Computed values

| Compound | Case | Method | Remark | Result |
|---|---|---|---|---|
| OH-terminated amorphous HfO₂ (6.7 OH nm⁻²) | bis(cyclopentadienyl)dimethylhafnium adsorbed on a full inhibitor layer of acetylacetone (enol) (bound by Hacac + OH* → C5H7O2* + H2O; 3.3 per nm²), less one molecule per cell,, 1.19 nm² supercell | r2SCAN+rVV10 | one patch of a glass that a learned potential made | shortest intermolecular H···H contact (molecule to inhibitor) 2.17 Å; z(Hf, precursor) − z(top heavy atom, undisturbed layer) 2.2 Å; net Bader charge on the adsorbed molecule 0.00 e |
| methylated amorphous SiO₂ with 2.8 × 10¹⁴ Si-CH₃/cm² and 1.4 × 10¹⁴ OH/cm² (SiOCH model) | tricarbonyl(1,3-cyclohexadiene)ruthenium adsorbed on a full inhibitor layer of bis(dimethylamino)dimethylsilane (bound by SiMe2(NMe2)2 + H* → SiC4H12N* + C2H7N; 0.7 per nm²), 1.45 nm² supercell | r2SCAN+rVV10 | one patch of a glass that a learned potential made; the slab may have a lower form | shortest intermolecular H···H contact (molecule to inhibitor) 2.33 Å; z(Ru, precursor) − z(top heavy atom, undisturbed layer) 0.3 Å; net Bader charge on the adsorbed molecule 0.00 e |
| clean tungsten (110) surface | bis(ethylbenzene)molybdenum adsorbed on a full inhibitor layer of 3-hexyne (bound by hexyne → C6H9* + ½ H2; 3.4 per nm²), less one molecule per cell,, 1.48 nm² supercell | r2SCAN+rVV10 | - | shortest intermolecular H···H contact (molecule to inhibitor) 2.04 Å; z(Mo, precursor) − z(top heavy atom, undisturbed layer) 2.1 Å; net Bader charge on the adsorbed molecule 0.22 e |
| bare Cu(111) | bis(ethylcyclopentadienyl)ruthenium adsorbed on a full inhibitor layer of hexanethiol (bound by HexSH → C6H13S* + ½ H2; 6.1 per nm²), 1.48 nm² cell | r2SCAN+rVV10 | - | shortest intermolecular H···H contact (molecule to inhibitor) 2.25 Å; z(Ru, precursor) − z(top heavy atom, undisturbed layer) 4.0 Å; net Bader charge on the adsorbed molecule 0.00 e |
| clean ruthenium (0001) surface | (2,4-dimethylpentadienyl)(ethylcyclopentadienyl)ruthenium adsorbed on a full inhibitor layer of acetic acid (bound by AcOH → C2H3O2* + ½ H2; 7.6 per nm²), 1.57 nm² supercell | r2SCAN+rVV10 | - | shortest intermolecular H···H contact (molecule to inhibitor) 2.08 Å; z(Ru, precursor) − z(top heavy atom, undisturbed layer) 3.7 Å; net Bader charge on the adsorbed molecule 0.01 e |
| bare TiN(100) | tricarbonyl(trimethylenemethane)ruthenium adsorbed on a full inhibitor layer of trimethoxy(propyl)silane (bound by Si(nPr)(OMe)3 → SiC5H13O2* + CH3O*; 1.7 per nm²), 1.78 nm² cell | r2SCAN+rVV10 | its electronic state is in doubt | shortest intermolecular H···H contact (molecule to inhibitor) 2.16 Å; z(Ru, precursor) − z(top heavy atom, undisturbed layer) 2.7 Å; net Bader charge on the adsorbed molecule -0.04 e |
| amorphous Si₃N₄ with 4.3×10¹⁴ cm⁻² NH₂ and 4.3×10¹⁴ cm⁻² NH | bis(ethylcyclopentadienyl)ruthenium adsorbed on a full inhibitor layer of benzoic acid (bound by PhCOOH + NH2* → C7H5O2* + NH3; 4.3 per nm²), less one molecule per cell,, 1.16 nm² supercell | r2SCAN+rVV10 | one patch of a glass that a learned potential made; the slab has a lower form | shortest intermolecular H···H contact (molecule to inhibitor) 2.08 Å; z(Ru, precursor) − z(top heavy atom, undisturbed layer) 0.9 Å; net Bader charge on the adsorbed molecule 0.02 e |
| bare Co(0001) | bis(cyclopentadienyl)cobalt adsorbed on a full inhibitor layer of acetylacetone (enol) (bound by Hacac → C5H7O2* + ½ H2; 2.7 per nm²), 1.47 nm² cell | r2SCAN+rVV10 | - | shortest intermolecular H···H contact (molecule to inhibitor) 2.27 Å; z(Co, precursor) − z(top heavy atom, undisturbed layer) 3.2 Å; net Bader charge on the adsorbed molecule 0.11 e |
| OH-terminated amorphous TiO₂ (4.1 OH nm⁻²) | tetrakis(dimethylamido)titanium adsorbed on a full inhibitor layer of (dimethylamino)trimethylsilane (bound by SiMe3(NMe2) + H* → SiC3H9* + C2H7N; 3.4 per nm²), 1.46 nm² supercell | r2SCAN+rVV10 | one patch of a glass that a learned potential made | shortest intermolecular H···H contact (molecule to inhibitor) 2.27 Å; z(Ti, precursor) − z(top heavy atom, undisturbed layer) 1.9 Å; net Bader charge on the adsorbed molecule 0.01 e |
| disordered RuO2 layer on Ru(0001), with 3.8 OH per nm² (a model of ruthenium's native oxide) | tricarbonyl(trimethylenemethane)ruthenium adsorbed on a full inhibitor layer of butanethiol (bound by BuSH + OH* → C4H9S* + H2O; 3.8 per nm²), 1.57 nm² cell | r2SCAN+rVV10 | one patch of a glass that a learned potential made | shortest intermolecular H···H contact (molecule to inhibitor) 2.16 Å; z(Ru, precursor) − z(top heavy atom, undisturbed layer) 0.5 Å; net Bader charge on the adsorbed molecule -0.01 e |
| clean platinum (111) surface | tetrakis(dimethylamido)hafnium adsorbed on a full inhibitor layer of butanethiol (bound by BuSH → C4H9S* + ½ H2; 5.4 per nm²), less one molecule per cell,, 1.67 nm² supercell | r2SCAN+rVV10 | - | shortest intermolecular H···H contact (molecule to inhibitor) 2.15 Å; z(Hf, precursor) − z(top heavy atom, undisturbed layer) 1.1 Å; net Bader charge on the adsorbed molecule 0.03 e |
| OH-terminated amorphous Al₂O₃ (7.2 OH nm⁻²) | bis(tert-butylimido)bis(dimethylamido)molybdenum adsorbed on a full inhibitor layer of bis(dimethylamino)dimethylsilane (bound by SiMe2(NMe2)2 + H* → SiC4H12N* + C2H7N; 1.8 per nm²), 1.11 nm² supercell | r2SCAN+rVV10 | crowded by its periodic images; one patch of a glass that a learned potential made; the slab has a lower form | shortest intermolecular H···H contact (molecule to inhibitor) 2.00 Å; z(Mo, precursor) − z(top heavy atom, undisturbed layer) 2.6 Å; net Bader charge on the adsorbed molecule 0.01 e |
| hydroxylated m-ZrO₂(1̄11) surface (4.5 bridging OH/nm²) | tetrakis(dimethylamido)hafnium adsorbed on a full inhibitor layer of butanal (bound by butanal + H* → C4H9O*; 3.0 per nm²), 1.33 nm² supercell | r2SCAN+rVV10 | - | shortest intermolecular H···H contact (molecule to inhibitor) 2.10 Å; z(Hf, precursor) − z(top heavy atom, undisturbed layer) 1.2 Å; net Bader charge on the adsorbed molecule 0.02 e |
| model native oxide of Cu: Cu₂O(100), bridging OH coverage 5.6 per nm² | bis(ethylcyclopentadienyl)ruthenium adsorbed on a full inhibitor layer of butanethiol (bound by BuSH + OH* → C4H9S* + H2O; 5.6 per nm²), 1.43 nm² supercell | r2SCAN+rVV10 | crowded by its periodic images | shortest intermolecular H···H contact (molecule to inhibitor) 2.28 Å; z(Ru, precursor) − z(top heavy atom, undisturbed layer) 3.9 Å; net Bader charge on the adsorbed molecule 0.01 e |